{"formula": "Ho3Ni6Ge2", "sg": "Im-3m", "case": "compare: mixture", "xc": "RPBE against the same mixture", "RPBE energy relative to the mixture of competing phases [meV/atom]": 18}
{"formula": "Sc3In3Se4S2", "sg": "P-3m1", "xc": "r²SCAN+rVV10", "magnetization M [μ_B/atom]": 0.00}
{"formula": "Zr4WC5", "sg": "C2/m", "xc": "r²SCAN", "average volume per atom [Å³ per atom]": 12.4}
{"formula": "V2Ni3Si", "sg": "P63/mmc", "xc": "r²SCAN", "magnetization M [μ_B/atom]": 0.65}
{"formula": "scheelite zirconium orthogermanate", "xc": "r²SCAN", "magnetization M [μ_B/atom]": 0.00}
{"formula": "BaNi2P4(101)", "sg": "Cccm", "case": "spin polarization neglected", "xc": "GGA-PBEsol", "work function Φ [eV]": 3.94}
{"formula": "Na2P", "sg": "P-6m2", "xc": "r²SCAN", "remark": "the magnetic order is undecided", "site magnetic moment (max.) [μB]": 0.18, "magnetic polarization J [T]": 0.05, "unsigned degree of spin polarisation at EF [%]": 61, "energy of the lowest non-ferromagnetic order relative to the ferromagnetic state [meV per magnetic atom]": 1}
{"formula": "LiBiCuSbS4", "sg": "Pmn21", "xc": "HSE", "calculated minimum direct band gap [eV]": 1.71}
{"formula": "cubic antiperovskite Sr3BiN", "xc": "HSE", "p-type Fermi surface complexity factor calculated with the HSE06 hybrid functional": 1.7, "HSE06 hole effective mass along the lightest direction [m_0]": 0.18, "HSE06 hole effective mass along the heaviest direction [m_0]": 0.18, "smallest HSE06 direct gap between the top two valence bands near the band edge [eV]": 0.00, "assured hole complexity factor calculated with the HSE06 hybrid functional": 1.7, "assured HSE06 hole DOS effective mass [m_0]": 0.26}
{"formula": "Be15In2Ge15N32", "sg": "P1", "xc": "GGA-PBEsol", "modulus of rigidity (G) [GPa]": 133, "Young's modulus E [GPa]": 324}
{"formula": "CsRbNi12In14", "sg": "P2/m", "xc": "r²SCAN+rVV10", "bulk modulus B [GPa]": 47}
{"formula": "CaRh2Zn3", "sg": "P6/mmm", "case": "neutral Ca vacancy defect (VCa)", "xc": "GGA-PBEsol", "vacancy-induced change in total magnetic moment [μB]": 0.00}
{"formula": "NaCa3TaO6", "sg": "R-3c", "xc": "r²SCAN", "magnetization M [μ_B/atom]": 0.00}
{"formula": "Bi2O5", "sg": "C2/c", "xc": "HSE", "calculated minimum direct band gap [eV]": 0.44}
{"formula": "K2SeS4", "sg": "P212121", "xc": "HSE06+D3", "calculated minimum direct band gap [eV]": 2.46, "calculated fundamental gap including spin–orbit effects [eV]": 2.46, "density ρ [g/cm^3]": 2.58, "formation energy ΔEcp relative to the most competing phases [meV/atom]": 39}
{"formula": "cubic barium zirconium oxide", "xc": "HSE", "magnetization M [μ_B/atom]": 0.00}
{"formula": "Ti2Co", "sg": "I4/mmm", "xc": "r²SCAN", "modulus of rigidity (G) [GPa]": 78, "Young's modulus E [GPa]": 198}
{"formula": "niobium(IV) sulfide", "sg": "Ama2", "xc": "HSE", "calculated minimum direct band gap [eV]": 0.36}
{"formula": "CeMgZr3N6", "sg": "R3m", "xc": "r²SCAN", "formation energy [eV atom⁻¹]": -1.66}
{"formula": "KSr2LaGe2Se2S6", "sg": "P21/m", "xc": "GGA-PBEsol", "average volume per atom [Å³ per atom]": 25.8}
{"formula": "Cs2Cu3O2Br(0001)", "sg": "P-3m1", "xc": "r²SCAN+rVV10", "surface energy [J m⁻²]": 0.36}
{"formula": "GdLuGaAlO6(100)", "sg": "P21", "xc": "HSE06, as a correction to r²SCAN", "remark": "a learned potential puts a cut that couldn't be used 0.15 J/m² lower", "depth of the HSE06 conduction band minimum below the vacuum level [eV]": 0.54, "HSE06 ionization potential [eV]": 7.25}
{"formula": "Zr2Sn(100)", "sg": "Pnma", "xc": "r²SCAN", "work function Φ [eV]": 3.60}
{"formula": "Ba6VMo5O24", "sg": "P-1", "xc": "r²SCAN+U", "modulus of rigidity (G) [GPa]": 25, "Young's modulus E [GPa]": 66}
{"formula": "Mg3HgSe4", "sg": "I-42m", "xc": "r²SCAN+rVV10", "average volume per atom [Å³ per atom]": 26.7}
{"formula": "BiSbF8", "sg": "P-1", "xc": "r²SCAN+rVV10", "EST (electron) [eV]": 1.44, "self-trapped electron level depth [eV]": 3.34, "energy gain from electron self-localization on a metal or metalloid atom [eV]": 1.44}
{"formula": "Fe22GaB6", "sg": "F-43m", "xc": "r²SCAN", "density ρ [g/cm^3]": 7.45, "formation energy ΔEcp relative to the most competing phases [meV/atom]": 44, "cohesive energy [eV atom⁻¹]": 5.04, "total DOS at the Fermi energy [per eV per atom]": 0.49}
{"formula": "CsScC6Te2", "sg": "P21/m", "xc": "r²SCAN+rVV10", "density ρ [g/cm^3]": 3.60, "formation energy ΔEcp relative to the most competing phases [meV/atom]": 71, "cohesive energy [eV atom⁻¹]": 6.15, "total DOS at the Fermi energy [per eV per atom]": 0.09}
{"formula": "W3MoS8", "sg": "P-6m2", "case": "(0001) surface", "xc": "band alignment (HSE06, as a correction to r²SCAN+rVV10)", "band-edge margin for hydrogen production at pH 7 with the HSE06 hybrid functional [eV]": -0.04, "VBM offset below the O₂/H₂O redox level at pH 7 (HSE06) [eV]": 0.06, "lesser of the H₂ and O₂ evolution margins in neutral water at the lowest-energy facet with the HSE06 hybrid functional [eV]": -0.04}
{"formula": "YNi2", "sg": "P6/mmm", "case": "(11-22) surface, no spin", "xc": "DFT-LDA", "surface energy [J m⁻²]": 1.70}
{"formula": "alpha-lithium ditellurite", "xc": "HSE", "calculated Eg [eV]": 4.60}
{"formula": "Nb3N5", "sg": "Cmcm", "xc": "r²SCAN", "density ρ [g/cm^3]": 5.64, "formation energy ΔEcp relative to the most competing phases [meV/atom]": -12, "cohesive energy [eV atom⁻¹]": 6.48}